KNbO3 (space group Amm2), at 5 GPa by mTASK -> calculated minimum vertical band gap 3.867 eV
Cs2PbZn2S4 (space group C2/m), +1.6% biaxial strain in the (001) plane, other dimensions held by DFT (r2SCAN) -> calculated minimum vertical band gap 2.135 eV
KSbI4 (space group No. 12), +1.5% biaxial strain in the (100) plane, other dimensions held by rev-vdW-DF2 -> calculated minimum vertical band gap 1.544 eV
Al4GeSb2Se (space group I-42m), on the lattice of Ga4GeSb2Se by DFT (r2SCAN) -> calculated minimum vertical band gap 1.109 eV